| compound | space group | system | functional | result |
|---|---|---|---|---|
| TaMg<sub>2</sub>BO<sub>6</sub>(010) slab | Pnma | - | r2SCAN meta-GGA | γ<sub>surf</sub> 1.31 J/m² |
| Al<sub>6</sub>GaSb<sub>7</sub> | I-4m2 | - | r2SCAN+rVV10 | bulk elastic modulus 57 GPa |
| ZrHf<sub>4</sub>Pb<sub>5</sub>O<sub>15</sub> | R-3 | - | HSE06 hybrid DFT | theoretical E<sub>g</sub> 3.93 eV |
| ScInNH<sub>2</sub>S<sub>2</sub>Cl | P2<sub>1</sub>/m | - | HSE06+D3 | V/N 16.3 Å³ per atom |
| In<sub>5</sub>IrSc<sub>3</sub> | P-62m | - | r2SCAN meta-GGA | E<sub>form</sub> -0.56 eV per atom |
| Ga2Al5IrO12 | P-1 | - | HSE06 hybrid DFT | E<sub>form</sub> -2.50 eV per atom |
| TiZn<sub>4</sub>Ge<sub>2</sub>SiN<sub>8</sub> | P2 | - | r2SCAN meta-GGA | mass density 5.49 g/cm³; decomposition energy (negative if stable) 21 meV atom⁻¹; E<sub>coh</sub> per atom 4.47 eV per atom |
| SnBe<sub>2</sub>SiP<sub>4</sub>(102) slab | I-4 | - | r2SCAN meta-GGA | γ<sub>surf</sub> 1.11 J/m² |
| GaCo<sub>2</sub>Pr(001) slab | Pmma | - | RPBE | E<sub>ads</sub>(H) from RPBE -0.22 eV; E<sub>ads</sub>(N) from RPBE -0.07 eV; ΔE_H* − ΔE_N* (RPBE) -0.15 eV |
| Cu5AuGe5BO18 | P1 | - | r2SCAN+U | maximum local moment m<sub>max</sub> 0.70 Bohr magnetons; energy gain of the FM state over the most stable alternative spin configuration -21.1 meV per magnetic atom |
| RuNb | P4/mmm | - | r2SCAN meta-GGA | maximum local moment m<sub>max</sub> 0.37 Bohr magnetons; magnetic polarization J 0.15 T; abs((N_↑ − N_↓)/(N_↑ + N_↓)) at E<sub>F</sub> 34 %; energy gain of the FM state over the most stable alternative spin configuration 6 meV per magnetic atom |
| TbYF6 | P321 | - | r2SCAN meta-GGA | V/N 11.5 Å³ per atom |
| BaCaFe2O5 | P4/mmm | interstitial O | r2SCAN+U | O binding energy (one added atom) -0.14 eV; partial atomic volume of a single added O atom 6.5 Å³; change in total magnetic moment of the cell on adding one O atom 0.00 Bohr magnetons; magnitude of the volume change on inserting one O atom 6.5 Å³ |
| SrPt3O6 | Immm | - | r2SCAN meta-GGA | rigidity modulus 63 GPa; Young's modulus 169 GPa |
| Bi<sub>31</sub>GdO<sub>16</sub>Se<sub>32</sub> | P4mm | - | r2SCAN+rVV10 | E<sub>form</sub> -0.79 eV per atom |
| Bi<sub>7</sub>La<sub>7</sub>NaIO<sub>32</sub> | P2 | - | r2SCAN meta-GGA | mass density 7.27 g/cm³; decomposition energy (negative if stable) 54 meV atom⁻¹; E<sub>coh</sub> per atom 4.81 eV per atom |
| CuAl21S32 | P-4m2 | - | HSE06 hybrid DFT | theoretical E<sub>g</sub> 2.02 eV |
| Sr16Bi7PdPtSc7O48 | P1 | - | r2SCANh | E<sub>form</sub> -2.54 eV per atom |
| Mg<sub>2</sub>Ca<sub>3</sub>Te<sub>5</sub> | P6<sub>3</sub>/mmc | - | DD-RSH-CAM with spin-orbit coupling | theoretical excess of the smallest direct bandgap over the fundamental bandgap at the DD-RSH-CAM level 0.67 eV |
| silver tetrachloropalladate(II) | Cmce | sulfur on the chlorine site (SCl) | r2SCAN+rVV10, against HSE06's band edges | depth of the impurity acceptor level above the top of the valence band 0.98 eV; ionization energy of the deepest defect level, measured from the nearer band edge 0.98 eV |
| Sr3Cd2As2Se2 | R-3m | - | r2SCAN meta-GGA | clamped-ion permittivity ε<sub>∞</sub> computed with the r2SCAN functional 7.37 |
| SnZnS<sub>2</sub>Cl<sub>2</sub> | P-3m1 | - | r2SCAN+rVV10 | rigidity modulus 17 GPa; Young's modulus 44 GPa |
| TiCoGa | P-62m | - | r2SCAN meta-GGA | bulk elastic modulus 156 GPa |
| GaAuZr<sub>3</sub> | Pmc2<sub>1</sub> | - | r2SCAN meta-GGA | rigidity modulus 34 GPa; Young's modulus 93 GPa |